We ran r2SCAN on monoclinic Rb₂KPb₂F₇ (space group C2/m, monoclinic) and found that its mean Bader basin volume (Rb) is 28.1 Å³, its mean Bader basin volume (K) is 22.1 Å³, its mean Bader basin volume (Pb) is 21.9 Å³ and its mean Bader basin volume (F) is 18.2 Å³.
When ZnPdCoSc (space group F-43m, No. 216) is calculated with r2SCAN, the volume is 14.8 Å³ per atom.
When SnRh<sub>2</sub>LaP (space group P4/nmm, No. 129) is calculated with r2SCAN, the reflectance (450 nm) is 43 %, the reflectance (550 nm) is 47 %, the reflectance (633 nm) is 48 % and the reflectance (650 nm) is 49 %.
When AcNaOBr<sub>2</sub> (space group P4/nmm, No. 129) is calculated with r2SCAN, the r2SCAN gap without the coupling is 4.84 eV.
When SnPdTe (space group P2<sub>1</sub>3, No. 198) is calculated with r2SCAN (remark: metallic, and in good metals electrons carry most of the heat), the bulk over shear modulus is 2.52, the longitudinal sound speed is 3.99 km/s, the transverse sound speed is 2.03 km/s, the mean sound speed is 2.28 km/s, the Debye temperature is 236 K and the minimum lattice thermal conductivity is 0.54 W/(m K).
When RhYbGe (space group Pnma, No. 62) is calculated with r2SCAN, the reflectance (450 nm) is 42 %, the reflectance (550 nm) is 44 %, the reflectance (633 nm) is 51 % and the reflectance (650 nm) is 51 %.
We ran r²SCAN+rVV10 on FeNi<sub>2</sub>Te<sub>6</sub> (space group C2/m, No. 12) and found that its nearest neighbours (Fe–Te) is 2.56 Å and its nearest neighbours (Ni–Te) is 2.56 Å.
We ran r²SCAN + SOC on Ca<sub>2</sub>P<sub>2</sub>O<sub>7</sub> (space group P2<sub>1</sub>/c, No. 14) and found that its valence spin splitting is 0.00 meV, its valence spin splitting coefficient α is 0.00 eV Å, its conduction spin splitting is 0.00 meV and its conduction spin splitting coefficient α is 0.00 eV Å.
When Sn<sub>4</sub>AgCu<sub>3</sub>La<sub>2</sub> (space group P-4m2, No. 115) is calculated with r2SCAN, the permittivity at 633 nm (ε1) is -1.1 and the permittivity at 633 nm (ε2) is 20.
When Y<sub>4</sub>As<sub>2</sub>PTe (space group P2/m, No. 10) is calculated with r²SCAN+rVV10, the mean Bader charge (Y) is 1.79 e, the mean Bader charge (As) is -1.89 e, the mean Bader charge (P) is -1.94 e and the mean Bader charge (Te) is -1.43 e.
When La2RhZn16 (space group R3m) is calculated with r2SCAN, the reflectance (450 nm) is 62 %, the reflectance (550 nm) is 64 %, the reflectance (633 nm) is 63 % and the reflectance (650 nm) is 63 %.
We ran r²SCAN+rVV10 on C<sub>20</sub>H<sub>24</sub>Mo<sub>2</sub>N<sub>2</sub>O<sub>8</sub> (space group P-1, No. 2) and found that its elastic constant (C24) is 3.6 GPa, its elastic constant (C25) is -7.2 GPa, its elastic constant (C26) is -2.1 GPa, its elastic constant (C34) is 3.4 GPa, its elastic constant (C35) is -1.2 GPa and its elastic constant (C36) is -6.2 GPa.
We ran r2SCAN on SnGa<sub>2</sub>Ca<sub>8</sub> (space group C2/m, No. 12) (remark: metallic, and in good metals electrons carry most of the heat) and found that its bulk over shear modulus is 1.63, its longitudinal sound speed is 4.23 km/s, its transverse sound speed is 2.46 km/s, its mean sound speed is 2.73 km/s, its Debye temperature is 257 K and its minimum lattice thermal conductivity is 0.51 W/(m K).
When YLiGe<sub>2</sub>O<sub>6</sub> (space group C2/c, No. 15) is calculated with r2SCAN, the mean Bader charge (Li) is 0.91 e, the mean Bader charge (Y) is 2.28 e, the mean Bader charge (Ge) is 2.50 e and the mean Bader charge (O) is -1.36 e.
When AlMnV (space group P3m1, No. 156) is calculated with r2SCAN, the magnetic moment is 0.00 μB per atom.
We ran r2SCAN on BaSrPt8B2 (space group P6/mmm) and found that its field gradient Vzz (Ba) is 15.2 ×10²¹ V/m², its field gradient's asymmetry (Ba) is 0.00, its quadrupole coupling size (Ba) is 86.9 MHz, its highest NQR line (Ba) is 43.4 MHz, its field gradient Vzz (Sr) is 8.51 ×10²¹ V/m² and its field gradient's asymmetry (Sr) is 0.00.